With DFT-LDA, we obtain for Ag$_{3}$CoC$_{6}$As$_{6}$ (space group P$\bar{3}$1m) (remark: doubtful: it relaxed to a cell whose proportions differ from the given one's by over 8%; without LO-TO splitting) a highest zone-center phonon of 1116 cm⁻¹.
With GGA-PBEsol, we obtain for the Hf-Cu compound Hf$_{5}$Cu (space group P4/mmm) a lowest optical phonon at the zone centre (negative if imaginary) of 50.90 cm⁻¹.
With HSE06 hybrid DFT, we obtain for the Rh-Ni-Ag compound RhNi$_{2}$Ag$_{3}$ (space group P4/mmm) a magnetic moment of 0.53 μB per atom.
Calculations on V$_{3}$Te$_{4}$ (vanadium telluride) (space group P6$_{3}$/m) with PET-MAD-S 1.6 (machine-learned potential) yield a lowest optical phonon at the zone centre (negative if imaginary) of 44.41 cm⁻¹.
Calculations on hexagonal magnesium boron nitride (-3% biaxial strain in the (0001) plane, other dimensions held) with revM06 yield a computed band gap of 4.64 eV.
With HSE06 hybrid DFT, we obtain for the Ba-Rh-Pd compound Ba$_{2}$RhPd (space group R3m) (+2.25% uniaxial strain along [1-100]) a computed band gap of 0.00 eV.
With DFT-LDA, we obtain for the Hf-Mo-Au compound Hf$_{2}$MoAu (space group P4/mmm) (remark: without LO-TO splitting) a highest zone-center phonon of 202 cm⁻¹.
With PET-OMAD-S (machine-learned potential), we obtain for Ca4MgTe5 (space group R-3m) a shear modulus (Hill average) of 25.83 GPa, a Young's modulus (Hill average) of 63.76 GPa, an elastic constant C11 of 70.76 GPa, an elastic constant C12 of 20.77 GPa, an elastic constant C13 of 26.86 GPa and an elastic constant C33 of 69.58 GPa.
Calculations on manganese aluminum germanide (MnAlGe) (space group I4mm) (on the lattice of MnAlSi) with GGA-PBEsol yield a mean distance to the nearest neighbour of 2.456 Å and a mean distance from the Ge site to its 14 nearest neighbours of 2.666 Å.
With r2SCAN meta-GGA, we obtain for Sr$_{2}$AuAs (strontium gold arsenide) (space group R$\bar{3}$m) an electron effective mass of 0.24 electron masses.
Calculations on Cd$_{2}$GeSiAs$_{4}$ (space group I$\bar{4}$) (at 3 GPa) with HSE06 hybrid DFT yield a computed band gap of 1.20 eV.
With HSE06 hybrid DFT, we obtain for BaLaTe$_{2}$ (barium lanthanum telluride) (space group R$\bar{3}$m) a density of states within about 0.2 eV of the Fermi level of 0.429 states/eV per atom and a mean Fermi velocity of 6.005 10⁵ m/s.
With rVV10, we obtain for 3R-tantalum disulfide (space group R3m) (-2% uniaxial strain along [0001]) a density of states within about 0.2 eV of the Fermi level of 0.825 states/eV per atom, a mean Fermi velocity of 2.477 10⁵ m/s, an energy relative to the unstrained cell of 1.493 meV/atom and a uniaxial stress, positive in tension of -1.262 GPa.
With GGA-PBEsol, we obtain for Zn3Se2Te (space group Imm2) a bulk modulus of 60 GPa.
With PBEsol+SOC, we obtain for nickel oxide (NiO) (space group R$\bar{3}$m) (-1% uniaxial strain along [1-100]) a magnetic moment of 0.00 μB per atom.
Experimentally, unstrained LiIO3 (P63) has a highest zone-centre phonon of 848 cm⁻¹ (single crystal, E1 polar mode, Raman). Calculations on alpha-lithium iodate (+0.8% biaxial strain in the (0001) plane) with r2SCAN meta-GGA (remark: without LO-TO splitting) yield a highest zone-center phonon of 814 cm⁻¹.
With PET-MAD-S 1.6 (machine-learned potential), we obtain for Pt5Ag3 (space group R-3m) a formation energy of -0.04 eV per atom.
Calculations on the Hf-Zn compound HfZn (space group P4/mmm) (on the lattice of TiZn) with optB88-vdW yield a resistivity times mean free path, ρλ (in the basal plane) of 6.011 10⁻¹⁶ Ω m² and a resistivity times mean free path, ρλ (along c) of 13.85 10⁻¹⁶ Ω m².
With DD-r²SCANH, we obtain for RbNaPH (space group P3m1) (on the lattice of KNaPH) a computed band gap of 2.76 eV.
With PET-OMAD-S (machine-learned potential), we obtain for In$_{2}$GaAlSb$_{4}$ (indium gallium aluminum antimonide) (space group Amm2) a bulk modulus of 44 GPa.
With r2SCAN meta-GGA, we obtain for Hf$_{3}$GeO$_{8}$ (space group I$\bar{4}$2m) a lowest optical phonon at the zone centre (negative if imaginary) of 89.36 cm⁻¹.
Calculations on the Sr-Zn-Al compound SrZn$_{3}$Al$_{4}$ (space group P4/mmm) with HSE06 hybrid DFT yield a computed band gap of 0.00 eV.
With HSE06 hybrid DFT, we obtain for HgMgZn2SeTe3 (space group Pm) a volume of 30.1 Å³ per atom.
With HSE06 hybrid DFT, we obtain for MgPtO3 (space group Cmcm) a formation energy of -1.37 eV per atom.